Crystal	Case	Method	Remark	E_seg relative to a substitutional site in bulk Cu (negative if bound) [eV]
Mg-doped Σ13 (431)[-111] symmetric tilt grain boundary in fcc Cu	solute swapped for a Cu atom 3.1 Å from the plane of the boundary, one per 0.98 nm² of boundary area	r²SCAN	this method missed its lab check	-0.28